DFT results

Formula; Space group; Case; Functional; Remark; Result
ZrSSe; -; isolated sheet, -1.5% equibiaxial in-plane strain; GFN1-xTB (tight binding); doubtful; mean electron mass 0.99 m_e
fluorite CaF2; -; biaxially strained by -2.4% in the (001) plane; PET-OMat-S+D3(BJ) (machine-learned potential); -; "energy relative to the unstrained cell 9.135 meV/atom; mean in-plane stress, positive in tension -4.596 GPa"
ordered Sn0.3Ge0.3Si0.4; No. 44; +3.6% biaxial strain parallel to (100), zero out-of-plane strain; PBE; -; "energy relative to the unstrained cell 26.11 meV/atom; mean in-plane stress, positive in tension 4.105 GPa"
In3GaSe3S; No. 156; pressurized to 4 GPa; r2SCAN+D3(BJ); -; "lattice constant a 3.815 Å; lattice constant c 15.83 Å; density 5.686 g/cm³; mean distance to the nearest neighbour 2.529 Å; shortest distance from Ga to its first shell of neighbours 2.464 Å; longest distance from Ga to its first shell of neighbours 2.566 Å"
VSn3S8; -; isolated sheet; rSCAN; doubtful: a missing or small moment may come from starting with too little spin, or none; density of states within about 0.2 eV of the Fermi level 0.495 states/eV per atom
ordered Zr0.375Ti0.625Si; No. 25; pressurized to 4 GPa; r²SCAN; -; density of states within about 0.4 eV of the Fermi level 0.508 states/eV per atom
1T-HfS2; -; -; LDA; -; lowest optical phonon at the zone centre (negative if imaginary) 155.4 cm⁻¹
TaMoCo4; No. 187; -; MACE-MPA-0 (machine-learned potential); -; lowest optical phonon at the zone centre (negative if imaginary) 73.94 cm⁻¹
KCuH2S2; P-4m2; at 8 GPa; PBEsol; -; density of states within about 0.2 eV of the Fermi level 0.015 states/eV per atom
MgAgAs-type LuAuSn; -; -; PBE; -; "density of states within about 0.2 eV of the Fermi level 0.081 states/eV per atom; shear modulus (Hill average) 41.25 GPa; Young's modulus (Hill average) 106.4 GPa; elastic constant C11 128.4 GPa; elastic constant C12 62.25 GPa; elastic constant C44 47.82 GPa"
Ni20Sn3C6; No. 225; -; PBE; -; energy of formation 0.11 eV/atom
ordered Mg0.375Zn0.625O; No. 44; biaxially strained by +0.75% in the (010) plane; CHGNet 0.3.0+D3(BJ) (machine-learned potential); -; "energy relative to the unstrained cell 0.710 meV/atom; mean in-plane stress, positive in tension 1.133 GPa"